Computed values

| Formula | Space group | Case | Theory | Remark | Result |
|---|---|---|---|---|---|
| N(CH3)2 ligand loss, Mo((CH3)3CN)2(N(CH3)2)2(ads) → Mo((CH3)3CN)2(N(CH3)2)(ads) + N(CH3)2(ads), on Mo(110) with 14.3 Zn atoms/nm² preadsorbed | - | A = 1.75 nm² | harmonic transition-state theory on optB88-vdW//rev-vdW-DF2 | the same calculation in rev-vdW-DF2 missed its lab check on clean surfaces' barriers; DFT didn't follow the whole path; may be too fast, as any rise to the separated fragments isn't counted | log10 of the rate constant of the forward reaction in s⁻¹ at 200 °C 6.6; log10 of the rate constant of the forward reaction in s⁻¹ at 300 °C 7.9; log10 of the rate constant of the forward reaction in s⁻¹ at 400 °C 8.7; log10 of the reactive sticking coefficient at 300 °C -2.6 |
| amorphous In-Ga-Zn oxide (In:Ga:Zn = 3:2:1) | - | 12 Zn atoms, defect-free, quenched sample 7 | r2SCAN with semicore states | such values missed their lab check; a learned potential made the glass | all-site mean magnitude of C_Q (eQV_zz/h) for ⁶⁷Zn 21.9 MHz; mean absolute value of C_Q (e²qQ/h) for ⁶⁷Zn in the 10 ZnO4 polyhedra 22.3 MHz |
| α-cristobalite SiO2(101) with 4.9 single silanols per nm² | - | reaction O-H* + O-SiH3* → (O)2SiH2* + H2 (later ligand exchange; following O-H* + SiH3(NiPr2) → O-SiH3* + HNiPr2; the grafted Si is bonded to one O of the surface), 1.63 nm² cell | HSE06-D3(BJ)//r2SCAN+rVV10 | - | calculated thin-slab band gap including surface states before the reaction 7.51 eV; ε_HOMO of the starting slab relative to the vacuum level -8.86 eV; lowest unoccupied eigenvalue of the slab prior to the step (E_vac = 0) -1.35 eV; calculated gap between the highest occupied and lowest unoccupied levels of the thin slab at the transition state (surface states included) 6.42 eV; calculated thin-slab Eg including surface states after reaction and desorption of any gaseous byproduct 7.49 eV; ε_HOMO of the product slab relative to the vacuum level after removal of any volatile product -8.79 eV |
| TiC | Fm-3m | Na migration by the vacancy mechanism, on Ti's site, paired with a vacancy of Ti | DFT-r2SCAN | - | Bader charge of Na in the lowest-energy configuration 0.79 e; magnetic moment of the sodium atom in the minimum-energy configuration 0 μB; ΔV_rel (ground state) 3.3 Å^3; shortest Na-C distance in the lowest-energy state 2.29 Å |
| bare p(2×2) buckled-dimer (100) surface of germanium modified by adding 1.6 HBr per square nanometer | - | recoil ejection of Br from the surface, T = 0 K, cell area A = 1.28 nm², outward recoil ⊥ surface, outermost Br bound to 1 surface Ge | HSE06 on r2SCAN geometries | the same calculation in r2SCAN missed its lab check on differences between elements' cohesive energies | unrelaxed binding energy of Br (cost of removal as a neutral atom, all atoms fixed) 3.23 eV |
| IrSi | Pnma | Al on Si's site, rich limits set by the pure elements or spontaneous vacancies, ignoring other compounds | RPBE on r2SCAN geometries | not checked against measurements | Al impurity formation energy in the Ir-rich limit, referenced to bulk Al -1.13 eV; Al impurity formation energy in the Si-rich limit, referenced to bulk Al 0.20 eV |
| product complex of the gas-phase ligand exchange Co(tmeda)Cl2 + SiH2I2 → Co(tmeda)ClI + SiH2ClI | - | quartet; tmeda: tetramethylethylenediamine | PBE0-D3(BJ)//ωB97X-D3(BJ) | not checked against measurements | 298 K enthalpy referenced to the isolated reactants -51.4 kJ mol⁻¹ |
| amorphous multicomponent oxide with In, Ga and Zn cations in a mole ratio of 4:1:1 | - | O atom (bonded to 2 In and 1 Ga; 3.64 Å from the defect) at an O vacancy (charge 0; the missing O was bonded to 4 In; nearest metals In at 1.9 Å, In at 2.2 Å, In at 2.3 Å, In at 2.7 Å and In at 3.9 Å) | LAK on r2SCAN geometries | such values missed their lab check; a learned potential made the glass | oxygen-17 quadrupolar coupling C_Q 5.73 MHz |
| ferroelectric orthorhombic (Pca2_1) ZrO2(111) sandwiched between short-circuited Cr(111) electrodes | - | 6-cation-layer film, bcc-Cr strained to the film lattice, abrupt monodomain model, polarization referenced to the cubic fluorite phase | r2SCAN+rVV10 | this method missed its lab check; the electrode is strained by up to 6.5%; an electrode reconstructed; sensitive to spin; includes any change in the interface's bonding | electron barrier change ΔΦn upon polarization switching (away from the electrode minus toward it) -0.39 eV; eff. screening length -0.043 Å |
| Se on Si's site near the interface of pseudomorphic Si0.75Ge0.25 on Si(001) | - | 2.1-Å depth into Si0.75Ge0.25 relative to interface 1, bonded to 4 Si atoms | HISS | one site in one model; shallow levels aren't counted | thermodynamically stable charge state for EF at the Si0.75Ge0.25 valence band maximum 2 e; thermodynamically stable charge state at EF = E_CBM in Si0.75Ge0.25 0.00 e |
| initially bare (10-10) surface of GaN after replacing 3.0 N per nm² with 3 F each | - | reaction N(surface) + 3 HF(g) → 3 F(surface) + NH3(g), cell area 0.99 nm² | rev-vdW-DF2//r2SCAN+rVV10 | not checked against measurements | mean energy of reaction for building up this coverage from zero -3.30 eV; mean differential reaction energy over the coverage step from 2.0 per nm² to this coverage -2.91 eV |
| initially clean ZrN(100) after adsorption of 4.8 F atoms per nm² | - | removal of one surface atom as ZrF(g), cell area 0.84 nm² | rev-vdW-DF2//r2SCAN+rVV10 | not checked against measurements; an upper bound | E_rem, lowest value among the sites found, any ligands sourced from the surface 8.38 eV |